First-principles data

r²SCAN gives Ba3Au (P4/mmm) a D(E$_{F}$) of 0.73 per eV per atom.

r²SCAN predicts that YFeCo2 (R-3m) has a D(E$_{F}$) of 0.63 per eV per atom.